DFT results

With DFT (LDA), we obtain for the (010) M'-type yttrium orthotantalate surface (16.3 Å film) an ionization potential of 7.92 eV.
With PBE+D3(BJ), we obtain for a sheet of PtAsBr [P3m1] (3 layers) (remark: doubtful) an ionization potential of 4.19 eV.
Calculations on the (11-20) ordered In0.2Ga0.4Al0.4As surface [R3m, no. 160] (4.1 Å film) with DFT-PBE yield an ionization potential of 5.35 eV.
Calculations on the (110) facet of boron nitride (BN) [F-43m, no. 216] (12.7 Å film) with PBE0@PBE yield an ionization potential of 7.96 eV.